Calculated properties

When an O atom (bonded to 4 In; to 3 In without the defect; 3.86 Å from the defect) at an O vacancy holding two H (charge +2; as one H on metal and a hydroxyl; the missing O was bonded to 2 In and 1 Zn; nearest metals In at 2.0 Å, In at 2.1 Å, Zn at 2.3 Å, In at 3.2 Å and Zn at 3.3 Å) in In-Ga-Zn oxide (amorphous, 5:1:3 metal atomic ratio) is calculated with DFT-r2SCAN (remark: not checked against measurements; a learned potential made the glass; without the cell's charged background, about 0.2 eV higher per unit of positive charge; with the core hole its sign may differ), the initial-state O 1s binding-energy shift (relative to its element's mean in the defect-free film) is 0.12 eV and the initial-state O 1s binding-energy shift (relative to the same atom without the defect) is 0.11 eV.
We ran ωB97M-V//ωB97X-D3(BJ) on the gas-phase dissociative ionization e⁻ + GeCl2 → GeCl⁺ + Cl + 2 e⁻ (remark: not checked against measurements) and found that its thermochemical threshold energy at 0 K is 11.38 eV.
When a 5-layer stack of WSe2 in AbA CaC AbA CaC AcA stacking (sites lettered from the bottom, anions in capitals) is calculated with r2SCAN+rVV10 (remark: not checked against measurements), the interlayer binding energy (per interface) is 22.04 meV/Å², the electrostatic potential step (vacuum above minus below) is 48.0 mV and the out-of-plane 2D polarization (positive upward) is 0.425 pC/m.
We ran DFT-r2SCAN on the Σ11 (332)[1-10] symmetric tilt grain boundary in CsCl-type RuAl and found that its radius of the largest interstitial hole, to the nearest nucleus is 2.01 Å.
When the reaction C10H23OSi* + H* → C10H24OSi at a full inhibitor layer of (dimethylamino)dimethyl(octyl)silane (bound by SiMe2(nOct)(NMe2) + H* → SiC10H23* + C2H7N; 2.7 per nm²) on OH-terminated amorphous Al2O3 (7.2 OH nm⁻²) (1.11 nm² cell) is calculated with transition-state theory on ωB97M-V//r2SCAN+rVV10 (remark: r2SCAN+rVV10 missed its lab check on layers' densities and losses; one patch of a glass that a learned potential made; the slab has a lower form), the Arrhenius activation energy of desorption of the gaseous product (250 °C) is 1.80 eV and the log10 of the rate constant of desorption of the gaseous product in s⁻¹ (250 °C) is 3.4.
We ran r2SCAN+rVV10 on a polar o-phase (Pca21) HfO2 (101) film with 8 layers of metal ions and vacuum on both sides (polar axis c, at +1.5% biaxial strain, bare) (remark: not checked against measurements; includes the effect of the field from its faces' net charge; it may have no barrier to the lower form; only metastable) and found that its excess energy per surface area (mean of both faces, relative to the equally strained crystal) is 2.272 J/m², its energy relative to the bulk monoclinic (P21/c) phase without strain is 728.0 meV per cation and its energy above the lowest structure found for this film is 78 meV per cation.
We ran DFT-r2SCAN on O_i in a-Ga-Zn-O (Ga:Zn = 1:2) (charge -2, as an oxide ion, with O bonded to Ga at 1.87 Å, Zn at 1.90 Å, Ga at 1.94 Å) (remark: a learned potential made the glass) and found that its highest harmonic wavenumber of the defect's atoms, with the host held is 633 cm-1 and its Bader charge of that O is -1.32 e.
When Ta substituting for one Si atom in the outermost atomic layer of Si-terminated Mo3Si(110) is calculated with r2SCAN+rVV10 on rescaled rev-vdW-DF2 geometries (remark: the same calculation in rev-vdW-DF2 missed its lab check on pure metals), the substitution energy (Ta taken from solid Ta, Si returned to solid Si) is 2.57 eV and the segregation energy (from the like site 3.2 Å deep, negative if this site is favored) is 0.73 eV.